Computed values

* ordered Mg₀.₆₂₅Zn₀.₃₇₅S₀.₁₂₅Se₀.₈₇₅ (R3m): PET-OMat-S (machine-learned potential) bulk elastic modulus 49 GPa